DFT results

When LuGa3 in Pm-3m is calculated with DFT-r2SCAN, the mean atoms-in-molecules (AIM) charge on Lu is 1.43 e and the mean atoms-in-molecules (AIM) charge on Ga is -0.48 e. When NbNiIrGa in I-4m2 is calculated with DFT-r2SCAN, the mean atoms-in-molecules (AIM) charge on Nb is 1.34 e, the mean atoms-in-molecules (AIM) charge on Ni is -0.19 e, the mean atoms-in-molecules (AIM) charge on Ir is -1.43 e and the mean atoms-in-molecules (AIM) charge on Ga is 0.28 e. When tetragonal Ba3PtO5 in P4/mbm, #127 is calculated with DFT-r2SCAN, the mean atoms-in-molecules (AIM) charge on Ba is 1.56 e, the mean atoms-in-molecules (AIM) charge on Pt is 1.15 e and the mean atoms-in-molecules (AIM) charge on O is -1.17 e. When tetragonal CaLaPt5Ge2 in P4/mmm, #123 is calculated with DFT-r2SCAN, the mean atoms-in-molecules (AIM) charge on Ca is 1.48 e, the mean atoms-in-molecules (AIM) charge on La is 1.62 e, the mean atoms-in-molecules (AIM) charge on Pt is -0.72 e and the mean atoms-in-molecules (AIM) charge on Ge is 0.25 e. We ran DFT-r2SCAN on Zr4CuC2 in Cmcm and found that its mean atoms-in-molecules (AIM) charge on Zr is 1.55 e, its mean atoms-in-molecules (AIM) charge on Cu is -1.83 e and its mean atoms-in-molecules (AIM) charge on C is -2.18 e. When KReF5 in C2/c is calculated with DFT-r2SCAN, the mean atoms-in-molecules (AIM) charge on K is 0.92 e, the mean atoms-in-molecules (AIM) charge on Re is 2.56 e and the mean atoms-in-molecules (AIM) charge on F is -0.70 e. When hexagonal ScNi6Si4 in P-6m2, #187 is calculated with DFT-r2SCAN, the mean atoms-in-molecules (AIM) charge on Sc is 1.62 e, the mean atoms-in-molecules (AIM) charge on Ni is -0.44 e and the mean atoms-in-molecules (AIM) charge on Si is 0.26 e. We ran DFT-r2SCAN on trigonal Sr6RhPt in P-31c, #163 and found that its mean atoms-in-molecules (AIM) charge on Sr is 0.94 e, its mean atoms-in-molecules (AIM) charge on Rh is -3.05 e and its mean atoms-in-molecules (AIM) charge on Pt is -2.60 e. When VFe6Si in P4/mmm is calculated with DFT-r2SCAN, the mean atoms-in-molecules (AIM) charge on V is 0.92 e, the mean atoms-in-molecules (AIM) charge on Fe is -0.11 e and the mean atoms-in-molecules (AIM) charge on Si is -0.26 e. We ran DFT-r2SCAN on tetragonal La3ZrPd12 in P4/mmm, #123 and found that its mean atoms-in-molecules (AIM) charge on La is 1.46 e, its mean atoms-in-molecules (AIM) charge on Zr is 1.81 e and its mean atoms-in-molecules (AIM) charge on Pd is -0.52 e. When triclinic Tl2SiSe3 in P-1, #2 is calculated with r²SCAN+rVV10, the mean atoms-in-molecules (AIM) charge on Tl is 0.57 e, the mean atoms-in-molecules (AIM) charge on Si is 2.21 e and the mean atoms-in-molecules (AIM) charge on Se is -1.12 e. When tetragonal Ag6AuSb in P4/mmm, #123 is calculated with DFT-r2SCAN, the mean atoms-in-molecules (AIM) charge on Ag is 0.06 e, the mean atoms-in-molecules (AIM) charge on Au is -0.37 e and the mean atoms-in-molecules (AIM) charge on Sb is 0.03 e. When trigonal LaGdCu2O4 in P-3m1, #164 is calculated with DFT-r2SCAN, the mean atoms-in-molecules (AIM) charge on La is 2.12 e, the mean atoms-in-molecules (AIM) charge on Gd is 2.17 e, the mean atoms-in-molecules (AIM) charge on Cu is 0.53 e and the mean atoms-in-molecules (AIM) charge on O is -1.34 e. When tetragonal Cs5AsP4S12 in P42/m, #84 is calculated with r²SCAN+rVV10, the mean atoms-in-molecules (AIM) charge on Cs is 0.83 e, the mean atoms-in-molecules (AIM) charge on As is 0.93 e, the mean atoms-in-molecules (AIM) charge on P is 1.41 e and the mean atoms-in-molecules (AIM) charge on S is -0.90 e. We ran DFT-r2SCAN on hexagonal La6PdGe2 in P-62m, #189 and found that its mean atoms-in-molecules (AIM) charge on La is 0.96 e, its mean atoms-in-molecules (AIM) charge on Pd is -1.96 e and its mean atoms-in-molecules (AIM) charge on Ge is -1.89 e. When Heusler LaAu2In in Fm-3m, #225 is calculated with DFT-r2SCAN, the mean atoms-in-molecules (AIM) charge on La is 1.61 e, the mean atoms-in-molecules (AIM) charge on Au is -0.97 e and the mean atoms-in-molecules (AIM) charge on In is 0.33 e.